Calculated properties

intermediate in the aqueous oxidation of the Si-Si bond of SiH3-SiH3 (a cluster model of silicon) by HO2⁻, 4 further explicit waters, etchant at 1 mol/L, multistep oxidation; at this point: adduct
functional: ωB97M-V/SMD//B3LYP-D4
Si-Si Wiberg bond order (bond to the leaving group): 0.97
IAO net charge q(Si) of the central atom: 0.52 e
IAO partial charge of the leaving silicon atom: 0.33 e
WBI of the newly formed Si–O bond: 0.31

first transition state of silicon wet etching by OH⁻, modelled as aqueous cleavage of the Si-Si bond of the cluster Si(SiH3)2(OH)-SiH3, 6 further explicit waters, etchant at 1 mol/L, associative path; at this point: Si-O forms and H transfer
functional: ωB97M-V/SMD//B3LYP-D4
Si-Si Wiberg bond order (bond to the leaving group): 0.95
IAO net charge q(Si) of the central atom: 0.52 e
IAO partial charge of the leaving silicon atom: 0.37 e
Wiberg bond index of the forming Si–O bond: 0.09

first transition state of silicon wet etching by HF2⁻, modelled as aqueous cleavage of the Si-Si bond of the cluster Si(OH)3-Si(SiH3)3, 3 further explicit waters, etchant at 1 mol/L, associative path; at this point: Si-F forms
functional: ωB97M-V/SMD//B3LYP-D4
Si-Si Wiberg bond order (bond to the leaving group): 0.84
IAO net charge q(Si) of the central atom: 1.58 e
IAO partial charge of the leaving silicon atom: -0.27 e
Wiberg bond index of the forming Si–F bond: 0.21

intermediate in the aqueous oxidation of the Si-Si bond of SiF2-Si on an edge of a ten-atom cage cut from silicon and capped with H, as on a (100) face (a cluster model of silicon) by peracetic acid with HF, 3 further explicit waters, etchant at 1 mol/L, its parts already together, multistep oxidation; at this point: adduct
functional: ωB97M-V/SMD//B3LYP-D4
Si-Si Wiberg bond order (bond to the leaving group): 0.87
IAO net charge q(Si) of the central atom: 1.18 e
IAO partial charge of the leaving silicon atom: -0.03 e
WBI of the newly formed Si–O bond: 0.52

the first transition state in the aqueous cleavage of the Si-Si bond of SiH(OH)-Si on an edge of a ten-atom cage cut from silicon and capped with H, as on a (100) face (a cluster model of silicon) by HF with H3O⁺, 3 further explicit waters, etchant at 1 mol/L, its parts already together, associative path; at this point: Si-F forms and H transfer
functional: ωB97M-V/SMD//B3LYP-D4
Si-Si Wiberg bond order (bond to the leaving group): 0.85
IAO net charge q(Si) of the central atom: 0.84 e
IAO partial charge of the leaving silicon atom: -0.09 e
Wiberg bond index of the forming Si–F bond: 0.21

the third intermediate in the aqueous oxidation of the Si-Si bond of SiF3-SiH2SiH3 (a cluster model of silicon) by HO2⁻, 3 further explicit waters, etchant at 1 mol/L, multistep oxidation; at this point: adduct
functional: ωB97M-V/SMD//B3LYP-D4
Si-Si Wiberg bond order (bond to the leaving group): 0.84
IAO net charge q(Si) of the central atom: 1.67 e
IAO partial charge of the leaving silicon atom: 0.09 e
WBI of the newly formed Si–O bond: 0.56